Computed values

crystal	space group	method	valence-band separation Ev1 − Ev2 [eV]
Rb2Nb3Cl9	C2/m	r²SCAN+rVV10	0.82
Hg₂SICl	#12	r²SCAN+rVV10	0.14
Ra2MgUO6	Fm-3m	r2SCAN	0.00
Ga(SO₄)F	#15	r2SCAN	0.19
AcZn2PN4	I-42m	r2SCAN	1.00
Li₂SrSiS₄	#121	r2SCAN	0.35
LaHoPdSe₃	#11	r2SCAN	0.29
palladium dioxide	#166	r²SCAN+rVV10	1.21
AgAlGeO₄	#82	r2SCAN	0.60
lithium orthogermanate	#63	r2SCAN	0.00
Cs2WSe4	Pnma	r²SCAN+rVV10	0.00
C₁₃H₁₁ClF₂N₂O₃	#2	r²SCAN+rVV10	0.16